DFT results

* Mg₅SrTe₆ (C2/m): HSE06 hybrid DFT calculated energy band gap 1.56 eV
* Hf₃S₅Se₅Ta₂ (P3m1), substitutional As impurity at the S site (site 1 of 5), 1 in 15: r2SCAN+D3(BJ) substitution energy 1.52 eV
* Co₂Cr₂Ni₃Pt (Fmmm): HSE06 hybrid DFT (remark: doubtful: the cell isn't fully relaxed) calculated energy band gap 0.00 eV
* Cl₃I₂In₅ (C2/m), (010) facet, 7.2 Å film: r2SCAN meta-GGA (remark: doubtful: the cell's symmetry or starting geometry may have kept it from a lower structure) ionisation energy 5.35 eV
* As₂In₄PSb (I-4), neutral As-on-Sb antisite defect, 32-atom cell: r2SCAN meta-GGA mean radial shift ⟨Δr⟩ of the defect's first neighbours (negative if inward) -0.123 angstrom, maximum host-atom displacement 0.124 angstrom
* AgAuCaSr (F-43m), (110) facet, 5.2 Å film: MS0 workfunction 2.38 eV
* chalcopyrite AgInSe₂ (I-42d), substitutional Sn impurity at the In site, 1 in 8: r2SCAN meta-GGA cell parameter a 6.153 angstrom, c-axis lattice parameter 11.96 angstrom, mean dopant–neighbour distance over the 4 closest atoms 2.697 angstrom, relative change in mean atomic volume 0.828 %
* AuPtW (P4/nmm), (100) facet, 5.5 Å film: TM calculated energy band gap 0.00 eV
* LiSSeTl (I2₁2₁2₁), neutral S-on-Se antisite defect, 32-atom cell, from the pure elements: r2SCAN meta-GGA E_form -0.06 eV
* La6TaO12 (R-3), neutral Cu interstitial, 38-atom cell, from the pure elements: r2SCAN meta-GGA E_form -1.73 eV
* AlHf₆Mo (I4/mmm): N12 density of states within about 0.2 eV of the Fermi energy 0.848 states/eV per atom
* GaRhSe₃, two-dimensional structure: HSE12s calculated largest E_g near the Fermi energy 1.675 eV, calculated gap between the highest occupied and lowest unoccupied levels 1.675 eV